Calculated properties

formula, case, functional, remark, result
"Mo(110), with half a layer of O in threefold hollows (2×1)", "reaction aniline → NHPh* + H* (by N-H scission, with the H going to the surface's O), 1.12 nm² cell", optB88-vdW//r2SCAN+rVV10, not checked against measurements, "energy change from isolated reactants to adsorbed products, surface annealed -0.84 eV"
the reaction Me-amd* → CH3NC(CH3)NCH2* + H* on Co/Si-terminated CoSi(100), "Me-amd: N,N'-dimethylacetamidinate", optB88-vdW//rev-vdW-DF2, not checked against measurements, reaction energy with each species adsorbed separately 0.44 eV
reaction Rh(Me-amd)* + H* → Rh* + HMe-amd* on Rh(111), "HMe-amd: N,N'-dimethylacetamidine, Me-amd: N,N'-dimethylacetamidinate", rev-vdW-DF2, this method puts whole depositions too far uphill, reaction energy with each species adsorbed separately 0.08 eV
"bare cubic TaN(100), distorted", "reaction Hf(MeCp)2Me(OMe) → Hf(MeCp)2(OMe)* + Me* (Hf(MeCp)2Me(OMe) = methoxo(methyl)bis(methylcyclopentadienyl)hafnium), 1.54 nm² cell", optB88-vdW//r2SCAN+rVV10, not checked against measurements; a structure isn't fully relaxed; its electronic state is in doubt; the ideal slab's distortion is peculiar to this cell, reaction energy from the separated reactants to the adsorbed products -2.43 eV
elementary step C2H4_ad → 2 CH2_ad on Si-terminated Mo3Si(110), -, optB88-vdW//rev-vdW-DF2, not checked against measurements, reaction energy with each species adsorbed separately 0.20 eV
the reaction CH2C(CH2)O* + O* → CH2C(CH)O* + OH* on Ru(10-15), -, rev-vdW-DF2, not checked against measurements, reaction energy with each species adsorbed separately 0.23 eV
the reaction CH3C(CH2)CH3* → CH3C(CH2)CH2* + H* on N/Ti-terminated TiN(100), -, RPBE//rev-vdW-DF2, not checked against measurements, reaction energy with each species adsorbed separately 0.58 eV
surface reaction CH3C(CH2)N_ads → CH3C(CH)N_ads + H_ads on single-crystal W(110), -, r2SCAN+rVV10//rev-vdW-DF2, not checked against measurements, reaction energy with each species adsorbed separately -0.64 eV